DFT results

1. PtSnO4 [Cmmm, No. 65], (100) slab, thickness t = 13.1 Å: DFT (PBEsol) work function φ 6.94 eV
2. Au2RhSc [I4/mmm, No. 139], (100) slab, thickness t = 9.7 Å: HSE06 hybrid DFT work function φ 4.31 eV
3. K2NbCl2Br4 [C2/m], (001) surface, 11.8 Å film: DFT-LDA (remark: doubtful) work function φ 4.49 eV
4. Ru2Ta [I41/amd, No. 141], (001) slab, thickness t = 18.0 Å: BEEF-vdW work function φ 5.04 eV
5. beta-zirconium monosilicide [Cmcm, No. 63], (100) slab, thickness t = 9.3 Å: AM05 work function φ 3.48 eV
6. AlGa2Ni2 [P-3m1, No. 164], (11-20) slab, thickness t = 4.0 Å: TASK work function φ 4.48 eV
7. CuNi2Co [I4/mmm, No. 139], (100) slab, thickness t = 5.2 Å: mTASK work function φ 4.27 eV
8. Ni3Si4 [R-3m], (11-20) surface, 5.4 Å film: HSE06 hybrid DFT work function φ 5.01 eV
9. RuMnCrAs [F-43m, No. 216], (110) slab, thickness t = 8.3 Å: r2SCAN meta-GGA work function φ 4.13 eV
10. Ga3FeNb2 [P63/mmc, No. 194], (10-10) slab, thickness t = 8.7 Å: SOGGA work function φ 4.00 eV
11. MoVTaC2 [R3m, No. 160], (11-20) slab, thickness t = 6.0 Å: N12 work function φ 3.61 eV
12. ZnScLa2 [P4mm, No. 99], (110) slab, thickness t = 10.0 Å: HSE06 hybrid DFT work function φ 2.94 eV
13. Al2NiPd3Zr2 [P3m1, No. 156], (11-20) slab, thickness t = 4.2 Å: DFT (PBEsol) work function φ 4.44 eV
14. Zr2BN [Cmcm, No. 63], (001) slab, thickness t = 12.7 Å: r2SCAN meta-GGA work function φ 3.20 eV
15. PtNi3 [R-3m], (10-10) surface, 6.8 Å film: HISS work function φ 4.68 eV
16. Al2Ga3N2P3 [I-4m2, No. 119], (100) slab, thickness t = 5.4 Å: DFT (PBEsol) work function φ 4.80 eV
17. Co4InS8 [F-43m], (001) surface, 14.4 Å film: HSE06 hybrid DFT work function φ 6.08 eV
18. Pt2Sn [I4/mmm], (100) surface, 5.9 Å film: HSEsol work function φ 5.04 eV
19. CoRhLa6 [R-3, No. 148], (10-10) slab, thickness t = 9.7 Å: DFT (PBEsol) work function φ 2.76 eV
20. Zn2RuSi, (10-10)-oriented film, about 10 Å thick, orientation given in the ordered crystal's axes, with iron in place of the outermost ruthenium: BEEF-vdW work function φ 4.34 eV
21. Cu4Sc3Si2 [P-62m, No. 189], (10-10) slab, thickness t = 5.5 Å: DFT (PBEsol) work function φ 3.53 eV
22. RuMo5Nb6 [Immm, No. 71], (001) slab, thickness t = 6.8 Å: r2SCAN+D3(BJ)-ATM work function φ 4.67 eV
23. BaMn2Ge2 [I4/mmm], (101) surface, 3.8 Å film: DFT (PBEsol) work function φ 4.31 eV
24. Al2Au3 [Pnma, No. 62], (100) slab, thickness t = 17.9 Å: HSE06 hybrid DFT work function φ 4.34 eV
25. ZnNi4 [I4/m, No. 87], (110) slab, thickness t = 11.7 Å: HSE06 hybrid DFT (remark: doubtful: the cells may be in different spin or electronic states, so their differences needn't come from the stated change) work function φ 4.15 eV
26. TiPd2 [I4/mmm], (001) surface, 8.6 Å film: HSE06 hybrid DFT work function φ 4.68 eV
27. Pd2Pt7 [P-31m, No. 162], (0001) slab, thickness t = 20.3 Å: DFT-LDA work function φ 6.07 eV
28. AlNbTi [P63/mmc, No. 194], (11-20) slab, thickness t = 9.2 Å: r2SCAN+rVV10 work function φ 4.62 eV
29. Cs2Rh2NiS4, (110) film, about 8 Å thick (on the ordered crystal's own axes): BEEF-vdW work function φ 3.98 eV
30. SnCuRhMg [F-43m, No. 216], (110) slab, thickness t = 8.9 Å: BEEF-vdW work function φ 4.23 eV
31. Mg3PdCu [Cmcm], (100) surface, 8.9 Å film: HSE06 hybrid DFT work function φ 3.88 eV
32. AlAu2 [Pnma, No. 62], (100) slab, thickness t = 13.6 Å: DFT (PBEsol) work function φ 4.70 eV